Simulation summary

Within r2SCAN+rVV10, VBiSe4 (No. 8) (at 1 gigapascals) is found to have a D(E) averaged from about 0.2 eV below to about 0.2 eV above EF of 0.487 states/eV per atom, a degree of spin polarisation around EF of 6.37 % and a highest spin moment of any atom of 1.052 μB.
Within rev-vdW-DF2, hexagonal VSi2 (ε = -4.5% along [11-20], all other strain components zero) is found to have a D(E) averaged from about 0.2 eV below to about 0.2 eV above EF of 0.579 states/eV per atom.
Within GGA-PBE, TaSiC2 (No. 186) is found to have a D(E) averaged from about 0.2 eV below to about 0.2 eV above EF of 0.344 states/eV per atom.
Within GGA-PBEsol, BiGa (No. 194) is found to have a D(E) averaged from about 0.2 eV below to about 0.2 eV above EF of 0.561 states/eV per atom.